{"formula": "perovskite BaZrO3 with 1 Al for Zr and 1 F for O in 8 formula units", "case": "lowest arrangement found, stress-free, space group P4, pseudocubic axes a ≤ b ≤ c", "xc": "DFT-LDA", "remark": "the same calculation in PBEsol on the r2SCAN+rVV10 structure missed its lab check; its symmetry isn't settled", "optical permittivity along a": 4.77, "optical permittivity along b": 4.77, "optical permittivity along c": 4.77}
{"formula": "SrTiO3-based perovskite alloy with 6 Ba on the Sr sublattice and 6 Zr on the Ti sublattice per 8 formula units", "case": "one fully relaxed SQS supercell, Cm symmetry, apc ≤ bpc ≤ cpc", "xc": "DFT-LDA", "remark": "the same calculation in PBEsol on the r2SCAN+rVV10 structure missed its lab check", "optical permittivity along a": 5.17, "optical permittivity along b": 5.17, "optical permittivity along c": 5.00}
{"formula": "Al-doped rock-salt MgO (2 Al replacing Mg, 1 Mg vacancy, 16 formula units)", "case": "lowest-energy configuration found, zero stress, space group I4/mmm, pseudocubic axes with a ≤ b ≤ c", "xc": "PBEsol on r²SCAN+rVV10 geometries", "remark": "this method missed its lab check", "optical permittivity along a": 3.14, "optical permittivity along b": 3.12, "optical permittivity along c": 3.12}
{"formula": "rock-salt MgO with 2 Li on Mg sites and 2 F on O sites in a 16-formula-unit supercell", "case": "lowest arrangement found, stress-free, space group Fmmm, pseudocubic axes a ≤ b ≤ c", "xc": "PBEsol on r²SCAN+rVV10 geometries", "remark": "this method missed its lab check", "optical permittivity along a": 3.01, "optical permittivity along b": 3.02, "optical permittivity along c": 3.02}
{"formula": "Mg-substituted rocksalt CaO (4 Mg_Ca per 16-f.u. cell)", "case": "one fully relaxed SQS supercell, Cm symmetry, apc ≤ bpc ≤ cpc", "xc": "PBEsol on r²SCAN+rVV10 geometries", "remark": "this method missed its lab check", "optical permittivity along a": 3.77, "optical permittivity along b": 3.77, "optical permittivity along c": 3.78}